Compound  Symmetry  Method  Remark  Mixing energy relative to TiSi$_3$O$_8$ and Hf$_3$TiO$_8$ in the Immm structure [meV atom⁻¹]
orthorhombic HfTiSi$_2$O$_8$  Imm2, orthorhombic  r²SCAN+rVV10  doubtful: it includes the strain energy of another functional's geometry  83.10